DFT results

At the r²SCAN-D4//ωB97X-D3(BJ) level, gaseous Al(Me-amd) (name: (N,N'-dimethylacetamidinato)aluminium) (remark: not checked against measurements; the ion is at best metastable; a dipole-bound anion wouldn't show in this basis) shows an adiabatic electron affinity of -0.06 eV.
According to harmonic transition-state theory on RPBE//rev-vdW-DF2, dissociation of adsorbed HBr into Br* and H* on Mo(110) at a Br precoverage of 6.2 nm⁻² (1.12 nm² surface supercell) (remark: any barrier to entering the layer is left out; the saddle is mainly another motion than the bond's breaking) has a log10 of the reaction probability per collision from the gas (300 °C, if the layer doesn't block it) of -4.1.
At the r2SCAN meta-GGA level, O-vacancy defect near the interface of an amorphous Al2O3 film on amorphous InGaZn4O7 (3.0 Å deep in the a-Al2O3 layer measured from interface 2, bonded to 3 Al) (remark: one site in one model; one charge is only metastable; the same calculation in HSE06 missed its lab check) shows a transition level above valence band of amorphous InGaZn4O7 (+1/0) of 1.70 eV.
According to r2SCAN meta-GGA, a Zn atom (neighbours O at 1.95, 1.97 and 2.15 Å; H at 1.61 Å; nearest metal Zn at 2.68 Å; 1.61 Å from the defect) at interstitial H (charge -1; as H on metal; nearest metals Zn at 1.6 Å, Zn at 1.7 Å, Zn at 2.7 Å, Zn at 2.8 Å and In at 2.8 Å) in amorphous In-Zn oxide (In:Zn = 1:5) (remark: such values missed their lab check; a learned potential made the glass; usually not the lowest form at this charge) has a quadrupole coupling C_Q of ⁶⁷Zn of -27.1 MHz and a field-gradient asymmetry η of 0.64.
According to HSE06 hybrid DFT, P on O's site in alpha-quartz SiO2 in P3221 (net spin 1 μB at charge +4 and 0 μB at charge +3, in a metastable form at charge +4) (remark: it has rearranged away from the named sites; one charge is never the lowest (negative U); an unsure charge correction) has a transition level above valence band (+4/+3) of 0.61 eV and a transition level below conduction band (+4/+3) of 7.21 eV.
At the one-shot HSE06 on r²SCAN+rVV10 orbitals and geometries level, a free-standing (101) film of 8 cation layers cut from monoclinic (P21/c) HfO2 (with 2 H2O taken up on each face per 41 Å² cell) (remark: this method missed its lab check; sensitive to the arrangement of H; the k-mesh can miss a band edge) shows an ionisation energy (from the bulk band edge, mean of both faces) of 7.84 eV.
According to RPBE//rev-vdW-DF2, the reaction Al(C2H5)3F* → Al(C2H5)3* + F* on Al/Ir-terminated IrAl(110) (remark: a bond is so stretched that an adsorbate may be little more than its pieces) has an activation barrier from the adsorbed reactant of 1.15 eV.
According to r²SCAN + T-matrix, Cd_{C} in beta-silicon carbide (defect charge +1, spin magnetic moment 3 μB) (remark: not checked against measurements; the defect's scattering is probably a little low; a weak resonance can come from the cell's size; leaves out scattering by the defect's spin or reorientation) has a resonant phonon-scattering frequency of 2.8 THz.
According to harmonic transition-state theory on r²SCAN+rVV10//rev-vdW-DF2, *CHNH → *CH + *NH on the Si-terminated (111) facet of NiSi2 (remark: the same calculation in rev-vdW-DF2 missed its lab check on barriers; the surface itself rearranges) has a log10 of the forward rate constant in s⁻¹ (200 °C) of -8.2, a log10 of the forward rate constant in s⁻¹ (300 °C) of -4.4, a log10 of the forward rate constant in s⁻¹ (400 °C) of -1.8 and a log10 of the backward rate constant in s⁻¹ (300 °C, per site at unit coverages) of 2.4.
According to r²SCAN+rVV10, EtOH adsorbed on Ge(100)-(2×1), with one OH and one H on each dimer, and every OH on the same side of the row (molecularly adsorbed at 0.78 per nm²) has a deformation energy of the surface of 0.06 eV, a deformation energy of the adsorbate of 0.01 eV, an interaction energy of the deformed adsorbate and surface of -0.89 eV and a nonlocal dispersion term of the adsorption energy of -0.20 eV.
According to HSE06 ΔSCF on r²SCAN geometries, the Mg_{Zn}–Si_{Zn} complex in wurtzite zinc oxide in #186 (charge +2, atom: Mg with 4 O at 1.94 to 2.06 Å, part of the defect) (remark: such values missed their lab check, which had only other elements; the frozen core may make Mg's shifts 10 to 20% too large) has a core-level Mg 2p binding-energy shift (relative to Mg on Zn's site at charge 0) of 1.20 eV.
According to r²SCAN+rVV10, Nb on Hf's site in free-standing monolayer 1T-HfSe2 (remark: such values missed their lab check) has a transition level above valence band (+1/0) of 0.26 eV, a transition level below conduction band (+1/0) of 0.70 eV, a transition level relative to the vacuum level (+1/0) of -5.64 eV, a transition level above valence band (0/-1) of 0.73 eV, a transition level below conduction band (0/-1) of 0.23 eV and a transition level relative to the vacuum level (0/-1) of -5.17 eV.